With GGA-PBEsol, we obtain for the (0001) face of Ru (slab thickness = 8.6 Å) a density of states N(E) averaged over approximately E$_{F}$ ± 0.2 eV of 1.251 states/eV per atom.

With LAK, we obtain for a neutral Mg vacancy (next to 10 Mg and 2 Sn) in Mg6SnAs [Amm2] (32-atom cell) a density of states N(E) averaged over approximately E$_{F}$ ± 0.4 eV of 0.324 states/eV per atom.